First-principles data

- tetragonal bismuth oxyiodide (001)/tetragonal copper indium diselenide (110) heterojunction: r2SCAN+rVV10 with HSE06 band edges ΔE$_{v}$ (film relative to the substrate) -1.53 eV, ΔE$_{c}$ (film relative to the substrate) -0.259 eV
- cubic indium arsenide (110)/rhombohedral germanium telluride (11-20) heterojunction: r2SCAN+rVV10 with HSE06 band edges ΔE$_{v}$ (film relative to the substrate) -0.640 eV, ΔE$_{c}$ (film relative to the substrate) -1.06 eV
- orthorhombic nickel ferrite (100) [spinel (110)]/cubic germanium(110) heterojunction: r2SCAN+rVV10 with HSE06 band edges ΔE$_{v}$ (film relative to the substrate) -1.68 eV, ΔE$_{c}$ (film relative to the substrate) 0.158 eV
- Fm-3m LaP(100) on Fm-3m NiO(100): r2SCAN+rVV10 with HSE06 band edges ΔE$_{v}$ (film relative to the substrate) 2.17 eV, ΔE$_{c}$ (film relative to the substrate) -2.38 eV
- I41/amd YPO4(110) on I41/amd YVO4(110), fit 2: r2SCAN+rVV10 with HSE06 band edges ΔE$_{v}$ (film relative to the substrate) 0.0291 eV, ΔE$_{c}$ (film relative to the substrate) 3.45 eV
- rhombohedral lanthanum aluminate (10-14)/orthorhombic antimony trisulfide (100) heterojunction: r2SCAN+rVV10 with HSE06 band edges ΔE$_{v}$ (film relative to the substrate) -1.95 eV, ΔE$_{c}$ (film relative to the substrate) 1.51 eV
- F-43m InP(110) on P212121 BaSiO3(001): r2SCAN+rVV10 with HSE06 band edges ΔE$_{v}$ (film relative to the substrate) 2.22 eV, ΔE$_{c}$ (film relative to the substrate) -2.85 eV
- P-1 CaGe2O5(010) on P4/nmm BiOCl(001): r2SCAN+rVV10 with HSE06 band edges ΔE$_{v}$ (film relative to the substrate) -1.17 eV, ΔE$_{c}$ (film relative to the substrate) 0.138 eV